Calculated properties

clean InP(110) surface, Cl atom (bonded to In of the surface) of the adsorbed product of the step HfCl4 → HfCl3* + Cl*, adsorbed at an areal density of 0.68/nm² by r2SCAN ΔSCF on r2SCAN+rVV10 geometries (remark: not checked against measurements; the product may have lower forms) -> chemical shift ΔEb of the chlorine 2p3/2 binding energy relative to chlorine bonded to hafnium in HfCl4 vapour -3.57 eV, Cl 2p3/2 binding-energy shift excluding final-state relaxation, relative to Cl bound to Hf in gaseous HfCl4 -1.75 eV, core-hole screening part of the Cl 2p3/2 CLS relative to Cl bonded to Hf in an isolated HfCl4 molecule -1.82 eV
gas-phase reaction Se(NEtMe)2 + NH3 → Se(NH2)(NEtMe) + HNEtMe by r2SCAN-D4//PBE0-D3(BJ) (remark: not checked against measurements) -> 298 K reaction enthalpy 13.7 kJ/mol
low-density amorphous InGaZnO4 (4.75 g/cm³), O atom (bonded to 2 In and 1 Ga; to 3 In and 1 Ga without the defect; 2.51 Å from the defect) at an O vacancy holding two H (charge +2; as one H on metal and a hydroxyl; the missing O was bonded to 2 In and 1 Ga; nearest metals Ga at 1.7 Å, In at 2.0 Å, In at 2.3 Å, In at 3.6 Å and Zn at 4.6 Å) by LAK on r2SCAN geometries (remark: such values missed their lab check; a learned potential made the glass) -> nuclear quadrupole coupling constant C_Q of ¹⁷O 5.09 MHz
gas-phase reaction POCl3 → PCl3 + O by r2SCAN-D4//PBE0-D3(BJ) (remark: not checked against measurements) -> enthalpy of bond dissociation at 298 K 521.8 kJ/mol
amorphous indium gallium zinc oxide with an atomic ratio of In:Ga:Zn = 3:1:2, O atom (bonded to 1 In, 1 Ga and 2 Zn; 3.29 Å from the defect) at an O vacancy holding one H (charge -1; as H on metal; the missing O was bonded to 2 In and 2 Zn; nearest metals In at 1.3 Å, In at 1.7 Å, In at 2.8 Å, Zn at 3.8 Å and Ga at 3.8 Å) by r2SCAN (remark: not checked against measurements; a learned potential made the glass; metals trap two of the electrons, and in HSE06 such forms are almost never as stable as charge +1; without the cell's charged background, about 0.2 eV higher per unit of positive charge; with the core hole its sign may differ) -> O 1s binding energy shift without final-state effects, relative to the O average in the defect-free film 0.21 eV, defect-induced initial-state shift in the O 1s binding energy of the same atom 0.10 eV
gas-phase ion-pair formation e⁻ + PdCp(OH) → Pd(OH)⁻ + Cp⁺ + e⁻ by ωB97M-V//ωB97X-D3(BJ) (remark: not checked against measurements; a ground state's spin is unsure) -> 0 K thermochemical threshold energy 9.18 eV
single Ti-for-Si substitution 0.4 Å under the terminating Sc plane of ScSi(010), axes c < a < b by r2SCAN+rVV10 on rescaled rev-vdW-DF2 geometries (remark: the same calculation in rev-vdW-DF2 missed its lab check on pure metals; magnetic, but relaxed without spin) -> Ti-for-Si substitution energy vs. solid titanium and silicon 3.07 eV
silicon dangling bond back-bonded to three nitrogen atoms near the interface of Si3N4 on polar GaN faces, 5.1 Å into the amorphous Si3N4 from interface 2, the N face, (000-1), of GaN against Si3N4, total charge 0, reaction: Si-H → bare Si + H on a nearby anion by r2SCAN (remark: one path at one site in one model; only H's modes are counted; not checked against measurements) -> ZPE(TS) − ZPE(initial state), H isotope -0.067 eV, ΔZPE of the forward barrier for D -0.048 eV, zero-point energy correction to the reverse barrier for hydrogen -0.150 eV, zero-point energy correction to the reverse barrier for deuterium -0.106 eV, ΔZPE of reaction for H 0.082 eV, change in reaction energy due to zero-point energy, deuterated 0.058 eV
CH2CHCC/Al3Ta(110) (Al-terminated) by optB88-vdW//rev-vdW-DF2 (remark: the same calculation in rev-vdW-DF2 missed its lab check) -> formation energy w.r.t. CH4(g) + H2(g) 4.94 eV
clean Ru(0001), Br atom (bonded to Ti, and to 3 Ru of the surface; one of 2 alike) of intact adsorbed TiBr4, adsorbed at an areal density of 0.99/nm² by PBEsol ΔSCF on r2SCAN+rVV10 geometries (remark: not checked against measurements; partly dissociated, with a bond stretched by over 18%) -> Br 3d5/2 XPS chemical shift referenced to Br bonded to Ti in the free TiBr4 molecule after addition of the adsorbate-free surface's work function -1.18 eV
amorphous indium gallium zinc oxide with an atomic ratio of In:Ga:Zn = 10:1:1, O atom (of a hydroxyl; neighbours In at 2.24 Å (which has 5 O), In at 2.29 Å (6 O), In at 2.34 Å (6 O); H at 0.974 Å; 0.97 Å from the defect) at interstitial H (charge +1; as a hydroxyl; nearest metals In at 2.6 Å, In at 2.7 Å, In at 2.8 Å, Ga at 3.0 Å and In at 3.2 Å) by r2SCAN with half a core hole (remark: such values missed their lab check; a learned potential made the glass) -> oxygen K-edge absorption threshold shift ΔE relative to the same atom in the absence of the defect 2.59 eV, O K-edge XAS centroid shift vs. the same atom in the defect-free structure 1.42 eV
the reactant complex of the gas-phase ligand exchange WF6 + Al(C2H5)3 → W(C2H5)F5 + Al(C2H5)2F, singlet by PW6B95-D3(BJ)//ωB97X-D3(BJ) (remark: not checked against measurements) -> ΔH(298 K) relative to separated reactants -23.5 kJ/mol
β-Si3N4 (0001) facet functionalized with NH2 at 6.0/nm² and NH at 6.0/nm², Hf atom (in BCl2H5HfN3; bonded to 3 N, and to 4 N of the surface) of the adsorbed product of the step Hf-N-H* + BCl3 → Hf-N-BCl2* + HCl (earlier: HfCl4 binds at N-H and loses Cl as HCl, then NH3 replaces the grafted group's Cl with NH2, releasing HCl (three times)), adsorbed at an areal density of 0.67/nm² by r2SCAN on r2SCAN+rVV10 geometries (remark: the product may have lower forms) -> Bader charge on Hf in the ground state 2.47 e, final-state Bader charge of Hf, including the core-hole charge 2.50 e, core-hole-induced increase in the adsorbate's Bader electron count (overestimates CT) 0.46
Mo2N in I41/amd, free-standing 0.43 nm thick (100) film, 2 atomic layers, 300 K, current along [010] by PBEsol + non-self-consistent spin-orbit coupling on rescaled r2SCAN geometries (remark: not checked against measurements) -> ballistic conductance per unit width for a Fermi level shift of -0.2 eV 4.69 G₀/nm, ballistic conductance per unit width for a Fermi level shift of -0.1 eV 6.01 G₀/nm, ballistic conductance per unit width for a Fermi level shift of +0.1 eV 5.14 G₀/nm, ballistic conductance per unit width for a Fermi level shift of +0.2 eV 5.22 G₀/nm
MoO(OH)(ads) on Mo(110) by rev-vdW-DF2 -> Bader charge on the adsorbate (net) -1.13 e, adsorption-induced work function shift Δφ for a surface area of 1.12 nm² per adsorbate -0.44 eV, highest harmonic vibrational frequency of the adsorbate 3642 cm⁻¹
an O vacancy with added H near the interface of amorphous HfO2 on amorphous In2O3, 0.6 Å into the amorphous In2O3 from interface 1 by r2SCAN (remark: one site in one model; a lower structure may be missing; the passivant doesn't stay bonded at the defect; includes a wider rearrangement of the stack; not checked against measurements) -> E_bind of H (isolated-atom reference, positive = stable against loss of the atom), EF at the amorphous In2O3 VBM 4.61 eV, binding energy of H relative to a free H atom (positive if bound), Fermi level at midgap of amorphous In2O3 4.05 eV, H binding energy with EF at the conduction band edge of a-In2O3 (free-atom reference, positive = bound) 3.48 eV